First-principles data

[r2SCAN on HSE06 geometries] bixbyite indium sesquioxide, substitutional Ir on the In site (Ir(In)), charge +2, spin 1, on the In site with 6 O at a mean 2.18 Å, about Ci symmetry, nucleus: Ir with 6 O at 1.90 to 2.02 Å, part of the defect and with the most spin (remark: transition-metal guests' couplings missed their lab check; the orbital term is left out, and may be large; the isotropic part lacks core polarization; in a test radical the isotropic part was over 25% off the all-electron value): anisotropic ¹⁹³Ir hyperfine constant b (A∥ = a + 2b) = 8.73 MHz